{"compound": "gas-phase conversion of MoF6 to Mo(HCOO)F5 via protonolysis by HCOOH with release of HF", "method": "transition-state theory with Eckart tunneling on PBE0-D3(BJ)//ωB97X-D3(BJ) (ωB97X-V for some structures)", "remark": "the same calculation in ωB97M-V missed its lab check on rates", "log₁₀ of the rate coefficient in cm³ molecule⁻¹ s⁻¹ at 100 °C in the high-pressure limit": -20.4, "log₁₀ of the rate coefficient in cm³ molecule⁻¹ s⁻¹ at 200 °C in the high-pressure limit": -19.0, "log₁₀ of the rate coefficient in cm³ molecule⁻¹ s⁻¹ at 300 °C in the high-pressure limit": -18.1, "log₁₀ of the rate coefficient in cm³ molecule⁻¹ s⁻¹ at 400 °C in the high-pressure limit": -17.4}
{"compound": "gas-phase ligand exchange between Pt(CH2CHCH2)2 and AlCl3 to form Pt(CH2CHCH2)Cl and Al(CH2CHCH2)Cl2", "method": "transition-state theory with Eckart tunneling on ωB97M-V//ωB97X-D3(BJ)", "remark": "not checked against measurements; in ωB97M-V at 300 °C it's limited by the products' separation, so only an upper bound; overstated, as the saddle lies below the reactants", "log₁₀ of the rate coefficient in cm³ molecule⁻¹ s⁻¹ at 100 °C in the high-pressure limit": -23.7, "log₁₀ of the rate coefficient in cm³ molecule⁻¹ s⁻¹ at 200 °C in the high-pressure limit": -20.3, "log₁₀ of the rate coefficient in cm³ molecule⁻¹ s⁻¹ at 300 °C in the high-pressure limit": -18.1, "log₁₀ of the rate coefficient in cm³ molecule⁻¹ s⁻¹ at 400 °C in the high-pressure limit": -16.5}
{"compound": "gas-phase reaction Hf(MeCp)2(CH3)2 + HOSiH2OSiH2OH → Hf(OSiH2OSiH2OH)(MeCp)(CH3)2 + MeCpH", "system": "path: direct proton transfer from the second OH; second reactant: a molecular model of a pair of neighbouring silanols; surface modeled: silica; MeCpH: 1-methylcyclopentadiene", "method": "transition-state theory with Eckart tunneling on PW6B95-D3(BJ)//ωB97X-D3(BJ)", "remark": "not checked against measurements; part of the path wasn't followed, so the barrier may be higher", "log₁₀ of the rate coefficient in cm³ molecule⁻¹ s⁻¹ at 100 °C in the high-pressure limit": -27.1, "log₁₀ of the rate coefficient in cm³ molecule⁻¹ s⁻¹ at 200 °C in the high-pressure limit": -25.1, "log₁₀ of the rate coefficient in cm³ molecule⁻¹ s⁻¹ at 300 °C in the high-pressure limit": -23.8, "log₁₀ of the rate coefficient in cm³ molecule⁻¹ s⁻¹ at 400 °C in the high-pressure limit": -22.8}
{"compound": "gas-phase abstraction Ir(EtCp)(chd) + CH3 → Ir(cyclo[CH2CHCHCHCHCH])(EtCp) + CH4", "system": "chd: 1,3-cyclohexadiene", "method": "transition-state theory with Eckart tunneling on r2SCAN-D4//ωB97X-D3(BJ)", "remark": "not checked against measurements", "log₁₀ of the rate coefficient in cm³ molecule⁻¹ s⁻¹ at 100 °C in the high-pressure limit": -15.8, "log₁₀ of the rate coefficient in cm³ molecule⁻¹ s⁻¹ at 200 °C in the high-pressure limit": -15.4, "log₁₀ of the rate coefficient in cm³ molecule⁻¹ s⁻¹ at 300 °C in the high-pressure limit": -15.0, "log₁₀ of the rate coefficient in cm³ molecule⁻¹ s⁻¹ at 400 °C in the high-pressure limit": -14.8}
{"compound": "gas-phase ligand exchange between SiHCl3 and Al(CH3)3 to form SiCl3CH3 and AlH(CH3)2", "method": "transition-state theory with Eckart tunneling on CCSD(T)//ωB97X-D3(BJ)", "remark": "not checked against measurements", "log₁₀ of the rate coefficient in cm³ molecule⁻¹ s⁻¹ at 100 °C in the high-pressure limit": -28.0, "log₁₀ of the rate coefficient in cm³ molecule⁻¹ s⁻¹ at 200 °C in the high-pressure limit": -25.3, "log₁₀ of the rate coefficient in cm³ molecule⁻¹ s⁻¹ at 300 °C in the high-pressure limit": -23.6, "log₁₀ of the rate coefficient in cm³ molecule⁻¹ s⁻¹ at 400 °C in the high-pressure limit": -22.3}
{"compound": "gas-phase reaction of CuCl with NH3 giving the oxidative-addition product CuH(NH2)Cl", "method": "transition-state theory with Eckart tunneling on ωB97M-V//ωB97X-D3(BJ)", "remark": "this method missed its lab check on rates; needs a change of spin, so may be far slower; may be far slower at low pressure; the pair may be trapped as a complex; a path in another spin may be far faster", "log10(k_∞/cm³ molecule⁻¹ s⁻¹) at 100 °C on the triplet surface": -50.2, "log10(k_∞/cm³ molecule⁻¹ s⁻¹) at 200 °C on the triplet surface": -42.2, "log10(k_∞/cm³ molecule⁻¹ s⁻¹) at 300 °C on the triplet surface": -36.9, "log10(k_∞/cm³ molecule⁻¹ s⁻¹) at 400 °C on the triplet surface": -33.1}
{"compound": "the gas-phase reaction MoOF4 + Si(OH)2(OSiH3)2 → MoO(OSi(OH)(OSiH3)2)F3 + HF", "system": "second reactant: a molecular model of a geminal silanol; surface modeled: silica", "method": "transition-state theory with Eckart tunneling on ωB97M-V//ωB97X-D3(BJ) (ωB97X-V for some structures)", "remark": "not checked against measurements", "log₁₀ of the rate coefficient in cm³ molecule⁻¹ s⁻¹ at 100 °C in the high-pressure limit": -17.0, "log₁₀ of the rate coefficient in cm³ molecule⁻¹ s⁻¹ at 200 °C in the high-pressure limit": -16.8, "log₁₀ of the rate coefficient in cm³ molecule⁻¹ s⁻¹ at 300 °C in the high-pressure limit": -16.6, "log₁₀ of the rate coefficient in cm³ molecule⁻¹ s⁻¹ at 400 °C in the high-pressure limit": -16.5}
{"compound": "the gas-phase reaction SiCl3(CH2CH2CH3) + SiF(OH)(OSiH3)2 → SiCl2(CH2CH2CH3)(OSiF(OSiH3)2) + HCl", "system": "second reactant: a molecular model of a silanol beside a fluoride; surface modeled: silica", "method": "transition-state theory with Eckart tunneling on ωB97M-V//ωB97X-D3(BJ)", "remark": "not checked against measurements; part of the path wasn't followed, so the barrier may be higher", "log₁₀ of the rate coefficient in cm³ molecule⁻¹ s⁻¹ at 100 °C in the high-pressure limit": -26.4, "log₁₀ of the rate coefficient in cm³ molecule⁻¹ s⁻¹ at 200 °C in the high-pressure limit": -24.5, "log₁₀ of the rate coefficient in cm³ molecule⁻¹ s⁻¹ at 300 °C in the high-pressure limit": -23.3, "log₁₀ of the rate coefficient in cm³ molecule⁻¹ s⁻¹ at 400 °C in the high-pressure limit": -22.4}
{"compound": "abstraction IrCl3(g) + CH3(g) → IrCl2(g) + CH3Cl(g)", "method": "transition-state theory with Eckart tunneling on CCSD(T)//ωB97X-D3(BJ)", "remark": "not checked against measurements; overstated, as the saddle lies below the reactants; strong spin-orbit coupling is left out; its basis overbinds saddles with such heavy atoms, so the barrier is probably too low", "log₁₀ of the rate coefficient in cm³ molecule⁻¹ s⁻¹ at 100 °C in the high-pressure limit": -15.2, "log₁₀ of the rate coefficient in cm³ molecule⁻¹ s⁻¹ at 200 °C in the high-pressure limit": -14.9, "log₁₀ of the rate coefficient in cm³ molecule⁻¹ s⁻¹ at 300 °C in the high-pressure limit": -14.6, "log₁₀ of the rate coefficient in cm³ molecule⁻¹ s⁻¹ at 400 °C in the high-pressure limit": -14.5}
{"compound": "the gas-phase abstraction MoCl5 + CH3 → MoCl4 + CH3Cl", "method": "transition-state theory with Eckart tunneling on PW6B95-D3(BJ)//ωB97X-D3(BJ)", "remark": "not checked against measurements; overstated, as the saddle lies below the reactants", "log₁₀ of the rate coefficient in cm³ molecule⁻¹ s⁻¹ at 100 °C in the high-pressure limit": -13.5, "log₁₀ of the rate coefficient in cm³ molecule⁻¹ s⁻¹ at 200 °C in the high-pressure limit": -13.6, "log₁₀ of the rate coefficient in cm³ molecule⁻¹ s⁻¹ at 300 °C in the high-pressure limit": -13.7, "log₁₀ of the rate coefficient in cm³ molecule⁻¹ s⁻¹ at 400 °C in the high-pressure limit": -13.7}
{"compound": "the gas-phase protolysis BBr3 + HCOOH → BBr2OCHO + HBr", "method": "transition-state theory with Eckart tunneling on PW6B95-D3(BJ)//ωB97X-D3(BJ)", "remark": "the same calculation in ωB97M-V missed its lab check on rates; overstated, as the saddle lies below the reactants", "log₁₀ of the rate coefficient in cm³ molecule⁻¹ s⁻¹ at 100 °C in the high-pressure limit": -13.7, "log₁₀ of the rate coefficient in cm³ molecule⁻¹ s⁻¹ at 200 °C in the high-pressure limit": -13.9, "log₁₀ of the rate coefficient in cm³ molecule⁻¹ s⁻¹ at 300 °C in the high-pressure limit": -13.9, "log₁₀ of the rate coefficient in cm³ molecule⁻¹ s⁻¹ at 400 °C in the high-pressure limit": -14.0}
{"compound": "gas-phase ligand exchange Ir(acac)(CO)2 + Si2H6 → IrH(CO)2 + CH3C(O)CHC(CH3)OSiH2SiH3", "system": "acac: acetylacetonate", "method": "transition-state theory with Eckart tunneling on r2SCAN-D4//ωB97X-D3(BJ)", "remark": "not checked against measurements", "log₁₀ of the rate coefficient in cm³ molecule⁻¹ s⁻¹ at 100 °C in the high-pressure limit": -30.4, "log₁₀ of the rate coefficient in cm³ molecule⁻¹ s⁻¹ at 200 °C in the high-pressure limit": -25.7, "log₁₀ of the rate coefficient in cm³ molecule⁻¹ s⁻¹ at 300 °C in the high-pressure limit": -23.4, "log₁₀ of the rate coefficient in cm³ molecule⁻¹ s⁻¹ at 400 °C in the high-pressure limit": -22.1}
{"compound": "the gas-phase abstraction Zn(CH3)2 + CH3 → Zn(CH2)(CH3) + CH4", "method": "transition-state theory with Eckart tunneling on r2SCAN-D4//ωB97X-D3(BJ)", "log₁₀ of the rate coefficient in cm³ molecule⁻¹ s⁻¹ at 100 °C in the high-pressure limit": -16.7, "log₁₀ of the rate coefficient in cm³ molecule⁻¹ s⁻¹ at 200 °C in the high-pressure limit": -15.9, "log₁₀ of the rate coefficient in cm³ molecule⁻¹ s⁻¹ at 300 °C in the high-pressure limit": -15.3, "log₁₀ of the rate coefficient in cm³ molecule⁻¹ s⁻¹ at 400 °C in the high-pressure limit": -14.8}
{"compound": "gas-phase reaction MoCp2 + Si(NH2)4 → MoH(NHSi(NH2)3)Cp2", "system": "second reactant: a molecular model of an amino group; surface modeled: silicon nitride", "method": "transition-state theory with Eckart tunneling on r2SCAN-D4//ωB97X-D3(BJ)", "remark": "not checked against measurements; needs a change of spin, so may be far slower", "log10 of the singlet-channel high-pressure limiting rate coefficient in cm³ molecule⁻¹ s⁻¹ at 100 °C": -21.8, "log10 of the singlet-channel high-pressure limiting rate coefficient in cm³ molecule⁻¹ s⁻¹ at 200 °C": -20.6, "log10 of the singlet-channel high-pressure limiting rate coefficient in cm³ molecule⁻¹ s⁻¹ at 300 °C": -19.8, "log10 of the singlet-channel high-pressure limiting rate coefficient in cm³ molecule⁻¹ s⁻¹ at 400 °C": -19.1}
{"compound": "gas-phase reaction of Ru(CO)3 with CH4 giving the oxidative-addition product RuH(CH3)(CO)3", "method": "transition-state theory with Eckart tunneling on r2SCAN-D4//ωB97X-D3(BJ)", "remark": "the same calculation in ωB97M-V missed its lab check on rates; part of the path wasn't followed, so the barrier may be higher; overstated, as the saddle lies below the reactants; may be far slower at low pressure", "log₁₀ of the rate coefficient in cm³ molecule⁻¹ s⁻¹ at 100 °C in the high-pressure limit": -12.5, "log₁₀ of the rate coefficient in cm³ molecule⁻¹ s⁻¹ at 200 °C in the high-pressure limit": -12.6, "log₁₀ of the rate coefficient in cm³ molecule⁻¹ s⁻¹ at 300 °C in the high-pressure limit": -12.7, "log₁₀ of the rate coefficient in cm³ molecule⁻¹ s⁻¹ at 400 °C in the high-pressure limit": -12.7}
{"compound": "gas-phase protolysis Si(CH3)3(N(CH3)2) + HCOOH → Si(CH3)3(OCHO) + HN(CH3)2", "method": "transition-state theory with Eckart tunneling on PW6B95-D3(BJ)//ωB97X-D3(BJ)", "remark": "the same calculation in ωB97M-V missed its lab check on rates; overstated, as the saddle lies below the reactants", "log₁₀ of the rate coefficient in cm³ molecule⁻¹ s⁻¹ at 100 °C in the high-pressure limit": -17.7, "log₁₀ of the rate coefficient in cm³ molecule⁻¹ s⁻¹ at 200 °C in the high-pressure limit": -17.3, "log₁₀ of the rate coefficient in cm³ molecule⁻¹ s⁻¹ at 300 °C in the high-pressure limit": -17.0, "log₁₀ of the rate coefficient in cm³ molecule⁻¹ s⁻¹ at 400 °C in the high-pressure limit": -16.8}